DFT results

According to r2SCAN+U, HgCo2O4 in P2_1/m has a density of 7.97 g/cm3.

At the HSE06 level, La2W3O12 in C2/c shows a calculated Eg^dir of 5.43 eV.